- bare diamond(100), with symmetric dimers (2×1), O atom (bonded to Mo, and to C of the surface) of intact adsorbed MoO2Cl2, surface coverage 0.99 nm⁻²: PBEsol ΔSCF on r2SCAN+rVV10 geometries (remark: not checked against measurements; partly dissociated, with a bond stretched by over 18%) O 1s binding energy shift relative to O bonded to Mo in gas-phase MoO2Cl2 -1.37 eV
- a-Al2O3/a-InGa3Zn2O8 stack, O atom (bonded to 1 Al at 1.78 Å, 1 Ga at 1.88 Å and 1 In at 2.23 Å; 2.0 Å from the defect's centre; 0.5 Å into the amorphous InGa3Zn2O8 from the interface) at an O vacancy (charge 0; 0.2 Å into the amorphous InGa3Zn2O8 from the interface) in a stack: r2SCAN ΔSCF on HSE06 geometries (remark: atoms' shifts narrowly missed their lab check; one small model of the interface) O 1s XPS peak shift toward higher binding energy from the average position inside the amorphous InGa3Zn2O8 before the defect is introduced -0.15 eV
- a-Al2O3/a-InGaZn4O7 stack, O atom (bonded to 1 Al at 1.81 Å, 1 Ga at 1.92 Å and 2 Zn at 1.96 to 2.26 Å; 2.8 Å from the defect's centre; 0.3 Å into the amorphous Al2O3 from the interface) at an O vacancy with added N (charge -1; 0.9 Å into the amorphous InGaZn4O7 from the interface) in a stack: PBEsol ΔSCF on HSE06 geometries (remark: atoms' shifts narrowly missed their lab check; one small model of the interface) O 1s XPS peak shift toward higher binding energy from the average position inside the amorphous Al2O3 before the defect is introduced -0.48 eV, initial-state O 1s CLS vs. the mean line of the defect-free a-Al2O3 interior 0.25 eV, core-hole screening part of the oxygen 1s XPS peak shift from the mean position inside the defect-free amorphous Al2O3 layer -0.73 eV
- SiO2 on (110) silicon, O atom (bonded to 1 Si at 1.60 Å and 1 P at 1.61 Å with an angle of 146°; bonded to the added P; 2.9 Å into the amorphous SiO2 from the interface) at a Si dangling bond (backed by three O) with P in place of the Si (charge 0; 4.3 Å into the amorphous SiO2 from the interface) in a stack: PBEsol ΔSCF on HSE06 geometries (remark: atoms' shifts narrowly missed their lab check; one small model of the interface) O 1s XPS peak shift toward higher binding energy from the average position inside the amorphous SiO2 before the defect is introduced -0.08 eV, initial-state O 1s CLS vs. the mean line of the defect-free a-SiO2 interior 0.27 eV, core-hole screening part of the oxygen 1s XPS peak shift from the mean position inside the defect-free amorphous SiO2 layer -0.35 eV
- clean m-ZrO2(-111), O atom (bonded to C and Al, and to Zr of the surface) of intact adsorbed AlMe2(OiPr), surface coverage 0.75 nm⁻²: r2SCAN ΔSCF on r2SCAN+rVV10 geometries (remark: not checked against measurements) O 1s binding energy shift relative to O bonded to C and Al in gas-phase AlMe2(OiPr) 0.07 eV, initial-state part of the O 1s shift (relative to O bonded to C and Al in gaseous AlMe2(OiPr)) 1.56 eV, final-state (screening) part of the O 1s shift (relative to O bonded to C and Al in gaseous AlMe2(OiPr)) -1.49 eV
- Al2O3 on cation-terminated In0.5Ga0.5As(001), O atom (bonded to 1 Si at 1.70 Å, 1 Al at 1.88 Å and 1 In at 2.36 Å; bonded to the added Si; 0.4 Å into the amorphous Al2O3 from the interface) at a Ga dangling bond (backed by two As and one O) with Si in place of the Ga (charge 0; 0.2 Å into the In0.5Ga0.5As from the interface) in a stack: PBEsol ΔSCF on HSE06 geometries (remark: atoms' shifts narrowly missed their lab check; one small model of the interface; the alloy is an ordered stand-in) O 1s XPS peak shift toward higher binding energy from the average position inside the amorphous Al2O3 before the defect is introduced -0.21 eV, initial-state O 1s CLS vs. the mean line of the defect-free a-Al2O3 interior 1.22 eV, core-hole screening part of the oxygen 1s XPS peak shift from the mean position inside the defect-free amorphous Al2O3 layer -1.43 eV
- a-SiO2 on a-InGaZnO4 (model 2), O atom (bonded to 1 Si at 1.60 Å and 1 In at 2.15 Å with an angle of 130°; 4.0 Å from the defect's centre; 0.5 Å into the amorphous SiO2 from the interface) at an O vacancy with 2 N in place of 2 O beside it (charge 0; 1.3 Å into the amorphous InGaZnO4 from the interface) in a stack: PBEsol ΔSCF on HSE06 geometries (remark: atoms' shifts narrowly missed their lab check; one small model of the interface; includes a wider rearrangement of the stack; atoms move off their sites) ΔEB(O 1s) relative to the same atom in the defect-free system 0.40 eV, contribution of initial-state effects to the oxygen 1s XPS shift compared with the same atom without the defect 0.69 eV, final-state term of ΔEB(O 1s) relative to the same atom in the defect-free model -0.29 eV
- SiO2/strained-Si0.75Ge0.25(001) (in-plane lattice constant of Si), O atom (bonded to 2 Si at 1.60 Å with an angle of 164°; 5.5 Å from the defect's centre; 3.6 Å into the amorphous SiO2 from the interface) at interstitial H (charge +1; 4.8 Å into the amorphous SiO2 from the interface) in a stack: PBEsol ΔSCF on HSE06 geometries (remark: atoms' shifts narrowly missed their lab check; one small model of the interface; the alloy is an ordered stand-in) ΔEB(O 1s) relative to the same atom in the defect-free system 0.48 eV, contribution of initial-state effects to the oxygen 1s XPS shift compared with the same atom without the defect 0.47 eV, final-state term of ΔEB(O 1s) relative to the same atom in the defect-free model 0.01 eV
- β-Ga2O3, Si_Ga-In_Ga, charge +1, on the Ga site with 6 O at 1.94 to 2.07 Å and the Ga site with 4 O at 1.84 to 1.87 Å, atom: O with 1 Si at 1.64 Å, 1 Ga at 1.88 Å and 1 In at 2.16 Å, 1.6 Å from the defect: HSE06 ΔSCF on r2SCAN geometries (remark: such values missed their lab check) O 1s XPS chemical shift vs. the equivalent site in the defect-free crystal 1.17 eV, ΔEB(O 1s) relative to the perfect-crystal O site average 1.30 eV
- α-cristobalite SiO2(101) with 4.9 single silanols per nm², O atom (in C3H7O2V; bonded to V) of the adsorbed product of the step O-VO(OiPr)2* + H → O-VO(OiPr)* + iPrOH (earlier: VO(OiPr)3 binds at O-H and loses OiPr as iPrOH), coverage 0.61 per nm²: HSE06 ΔSCF on r2SCAN+rVV10 geometries (remark: not checked against measurements; the product may have lower forms) core-level O 1s binding-energy shift (relative to O bonded to V in gaseous VO(OiPr)3) -0.32 eV
- amorphous Al2O3 film with TaN(001) top and bottom electrodes and 4.8 × 10¹⁴ cm⁻² of extra oxygen, O atom (bonded to 1 Ta at 1.86 Å and 1 Al at 1.91 Å with an angle of 109°; bonded to the added Ta; 4.1 Å into the amorphous Al2O3 from the electrode's outer plane) at Ta on Al's site (2.4 Å into the amorphous Al2O3 from the electrode's outer plane) in a stack: LAK ΔSCF on r2SCAN geometries (remark: atoms' shifts narrowly missed their lab check; one small model of the interface; the stack has a lower, rebuilt form) ΔEB(O 1s) relative to the same atom in the defect-free system -0.24 eV
- amorphous indium-zinc oxide (1:5 In:Zn), O atom (neighbours Zn at 1.89 Å (which has 3 O), Zn at 1.89 Å (4 O), Zn at 1.90 Å (4 O); 3.46 Å from the defect) at an O vacancy with one H 2.2 Å away (charge -1; as H on metal; the missing O was bonded to 4 Zn; the metals nearest to the vacant site are Zn at 1.6 Å, Zn at 1.6 Å, Zn at 1.9 Å, Zn at 2.3 Å and Zn at 3.4 Å): LAK ΔSCF on r2SCAN geometries (remark: not checked against measurements; a learned potential made the glass; it may ionize in a larger cell; metals trap two of the electrons, and in HSE06 such forms are almost never as stable as charge +1; without the cell's charged background, about 0.2 eV higher per unit of positive charge) EB(O 1s) − ⟨EB(O 1s, defect-free film)⟩ -0.68 eV
- amorphous indium-zinc oxide (1:2 In:Zn), O atom (neighbours Zn at 2.05 Å (which has 4 O), In at 2.09 Å (4 O), In at 2.11 Å (5 O); 2.55 Å from the defect) at an O vacancy holding two H (charge 0; as two H on metals; the missing O was bonded to 2 In and 1 Zn; nearest metals Zn at 1.8 Å, In at 1.9 Å, In at 2.4 Å, In at 3.1 Å and Zn at 3.6 Å): LAK ΔSCF on r2SCAN geometries (remark: not checked against measurements; a learned potential made the glass) EB(O 1s) − ⟨EB(O 1s, defect-free film)⟩ 0.39 eV
- a-HfO2/a-InGaZnO4 stack, O atom (bonded to 1 H at 0.97 Å, 1 Ga at 1.94 Å, 1 Zn at 2.06 Å and 1 In at 2.29 Å; bonded to the added H; 5.5 Å into the amorphous InGaZnO4 from the interface) at an O vacancy with added 2 H (charge +2; 5.1 Å into the amorphous InGaZnO4 from the interface) in a stack: PBEsol ΔSCF on HSE06 geometries (remark: atoms' shifts narrowly missed their lab check; one small model of the interface; includes a wider rearrangement of the stack; the passivant doesn't stay bonded at the defect) ΔEB(O 1s) relative to the same atom in the defect-free system 2.36 eV, contribution of initial-state effects to the oxygen 1s XPS shift compared with the same atom without the defect 1.82 eV, final-state term of ΔEB(O 1s) relative to the same atom in the defect-free model 0.54 eV
- Pt(111) slab with a p(2×2) array of O adatoms in threefold fcc positions (¼ monolayer), O atom (in C8H10O2Ru; bonded to C; the higher in binding energy of 2 such) of the adsorbed product of the step Ru(dmbd)(CO)3 → Ru(dmbd)(CO)2* + CO* (dmbd = 2,3-dimethylbutadiene), surface coverage 0.94 nm⁻²: r2SCAN ΔSCF on r2SCAN+rVV10 geometries (remark: not checked against measurements; the program warned about the relaxation's electronic state; the product may have lower forms) O 1s CLS after adding the surface's pre-adsorption work function (ref. O bonded to C in Ru(dmbd)(CO)3 gas) -1.90 eV, initial-state part of the O 1s shift (relative to O bonded to C in gaseous Ru(dmbd)(CO)3, after adding the adsorbate-free surface's work function) 0.58 eV, final-state (screening) part of the O 1s shift (relative to O bonded to C in gaseous Ru(dmbd)(CO)3, after adding the adsorbate-free surface's work function) -2.48 eV
- hydroxylated α-Al2O3 (0001) facet with bridge-bonded OH at a surface concentration of 15.3/nm², O atom (bonded to W; accepting an H bond from O) of intact adsorbed WOCl4, surface coverage 0.73 nm⁻²: PBEsol ΔSCF on r2SCAN+rVV10 geometries (remark: not checked against measurements; a bond of the surface opens; less sure, as electrons probably drifted into a level that the hole pulls down) O 1s binding energy shift relative to O bonded to W in gas-phase WOCl4 -3.22 eV
- amorphous gallium-zinc oxide (5:1 Ga:Zn), O atom (of a hydroxyl; neighbours Ga at 1.94 Å (which has 3 O), Ga at 2.03 Å (6 O), Zn at 2.10 Å (5 O); H at 1.019 Å; 1.02 Å from the defect) at interstitial H (charge -1; as a hydroxyl; nearest metals Zn at 2.5 Å, Ga at 2.5 Å, Ga at 2.6 Å, Ga at 2.6 Å and Ga at 2.8 Å): HSE06 ΔSCF on r2SCAN geometries (remark: a learned potential made the glass; metals trap two of the electrons; without the cell's charged background, about 0.2 eV higher per unit of positive charge) EB(O 1s) − ⟨EB(O 1s, defect-free film)⟩ 0.48 eV
- clean amorphous HfO2 surface, O atom (bonded to H and C, and to Hf of the surface; donating an H bond to O) of intact adsorbed MeOH, surface coverage 0.84 nm⁻²: HSE06 ΔSCF on r2SCAN+rVV10 geometries (remark: not checked against measurements; one small patch, and a learned potential made the glass; at best metastable, as a reacted form is lower) O 1s XPS chemical shift referenced to gaseous methanol (O bonded to H and C) -0.20 eV
- SiO2 on the polar faces of GaN, O atom (bonded to 2 Si at 1.57 to 1.68 Å with an angle of 132°; 2.9 Å from the defect's centre; 3.2 Å into the amorphous SiO2 from the interface at the Ga face (0001) of GaN) at an O vacancy (charge +2; 0.7 Å into the amorphous SiO2 from the interface at the Ga face (0001) of GaN) in a stack: PBEsol ΔSCF on HSE06 geometries (remark: atoms' shifts narrowly missed their lab check; one small model of the interface) ΔEB(O 1s) relative to the same atom in the defect-free system 2.00 eV, contribution of initial-state effects to the oxygen 1s XPS shift compared with the same atom without the defect 2.14 eV, final-state term of ΔEB(O 1s) relative to the same atom in the defect-free model -0.14 eV
- amorphous indium gallium zinc oxide with an atomic ratio of In:Ga:Zn = 5:1:6, O atom (neighbours Zn at 1.85 Å (which has 3 O), Ga at 1.85 Å (4 O), Zn at 2.00 Å (4 O), Zn at 2.40 Å (4 O); 3.93 Å from the defect) at an O vacancy (charge +2; the missing O was bonded to 1 In and 3 Zn; nearest metals Zn at 2.2 Å, In at 2.3 Å, Zn at 2.3 Å, Zn at 2.9 Å and Zn at 3.7 Å): HSE06 ΔSCF on r2SCAN geometries (remark: not checked against measurements; a learned potential made the glass; includes a lasting rearrangement of the glass; without the cell's charged background, about 0.2 eV higher per unit of positive charge) EB(O 1s) − ⟨EB(O 1s, defect-free film)⟩ 0.90 eV
- bare Ir(111) slab, O atom (bonded to 3 Ir of the surface) of the adsorbed product of the step RuO4 → RuO3* + O*, surface coverage 0.98 nm⁻²: PBEsol ΔSCF on r2SCAN+rVV10 geometries (remark: not checked against measurements; the product may have lower forms) ΔBE(O 1s) vs. O bonded to Ru in RuO4(g) (adsorbate-free surface work function Φ added) -3.32 eV
- a-Al2O3/a-InGaZnO4 stack, O atom (bonded to 1 H at 0.96 Å, 1 In at 2.14 Å and 1 Zn at 2.26 Å; bonded to the added H; 4.7 Å into the amorphous InGaZnO4 from the interface) at C on O's site with added H (charge +5; 2.7 Å into the amorphous InGaZnO4 from the interface) in a stack: r2SCAN ΔSCF on HSE06 geometries (remark: atoms' shifts narrowly missed their lab check; one small model of the interface; includes a wider rearrangement of the stack; atoms move off their sites) O 1s XPS peak shift toward higher binding energy from the average position inside the amorphous InGaZnO4 before the defect is introduced 1.82 eV
- NH2- and NH-covered beta-phase Si3N4(0001) (6.0 and 6.0 per nm², respectively), O atom (in C5CrO5; bonded to C; 2.4 Å above the adsorbate-free surface's top heavy atom; one of 4 alike) of the adsorbed product of the step Cr(CO)6 → Cr(CO)5* + CO, surface coverage 0.67 nm⁻²: HSE06 ΔSCF on r2SCAN+rVV10 geometries (remark: not checked against measurements; the product may have lower forms; less sure, as electrons probably drifted into a level that the hole pulls down) O 1s binding energy shift relative to O bonded to C in gas-phase Cr(CO)6 -2.60 eV
- bare θ-TaN(0001), ending in Ta, O atom (in CH2O; bonded to H and C, and to Ta of the surface) of reacted HCOOH (split into CH2O (on Ta) and O (on Ta)), surface coverage 1.12 nm⁻²: RPBE ΔSCF on r2SCAN+rVV10 geometries (remark: not checked against measurements; the surface is metastable, as it has a lower form; other products may be lower) O 1s BE shift (adsorbate-free surface WF added, ref. O bound to H and C in HCOOH gas) -3.03 eV